When the lead zirconium sulfide PbZrS₃ (Pm3̄m) is calculated with r2SCAN, the heat of formation is -1.1 eV per atom.
When C₁₂H₁₂N₂Te₂ (P1̄) (under 2 GPa) is calculated with rVV10, the calculated lowest direct bandgap is 1.011 eV.